## LaGa2Ge (P4/mmm, tetragonal)
DFT-r2SCAN results
average QTAIM atomic volume of La: 21.2 Å^3
average QTAIM atomic volume of Ga: 21.2 Å^3
average QTAIM atomic volume of Ge: 24.1 Å^3

## RbNpI2Br6 (P-1, triclinic)
r2SCAN+rVV10 results
average QTAIM atomic volume of Rb: 30.7 Å^3
average QTAIM atomic volume of Np: 18.4 Å^3
average QTAIM atomic volume of I: 45.6 Å^3
average QTAIM atomic volume of Br: 38.4 Å^3

## KGdTe2O8 (Cmcm, orthorhombic)
DFT-r2SCAN results
average QTAIM atomic volume of K: 18.1 Å^3
average QTAIM atomic volume of Gd: 14.5 Å^3
average QTAIM atomic volume of Te: 8.8 Å^3
average QTAIM atomic volume of O: 13.9 Å^3

## Fr2PbBr2Cl2 (I4/mmm)
r2SCAN+rVV10 results
average QTAIM atomic volume of Fr: 45.6 Å^3
average QTAIM atomic volume of Pb: 23.0 Å^3
average QTAIM atomic volume of Br: 47.3 Å^3
average QTAIM atomic volume of Cl: 32.7 Å^3

## ZrNi2Ga5 (I4/mmm, tetragonal)
DFT-r2SCAN results
average QTAIM atomic volume of Zr: 14.8 Å^3
average QTAIM atomic volume of Ni: 12.5 Å^3
average QTAIM atomic volume of Ga: 15.3 Å^3

## ScCu8Au3 (P3m1, trigonal)
DFT-r2SCAN results
average QTAIM atomic volume of Sc: 10.3 Å^3
average QTAIM atomic volume of Cu: 11.8 Å^3
average QTAIM atomic volume of Au: 19.4 Å^3

## RbFeRu2O8 (C2/m, monoclinic)
r2SCAN+U results
average QTAIM atomic volume of Rb: 26.0 Å^3
average QTAIM atomic volume of Fe: 7.6 Å^3
average QTAIM atomic volume of Ru: 12.7 Å^3
average QTAIM atomic volume of O: 16.3 Å^3

## RbCeHgTe3 (Cmcm, orthorhombic)
r2SCAN+rVV10 results
average QTAIM atomic volume of Rb: 29.3 Å^3
average QTAIM atomic volume of Ce: 22.5 Å^3
average QTAIM atomic volume of Hg: 27.3 Å^3
average QTAIM atomic volume of Te: 46.6 Å^3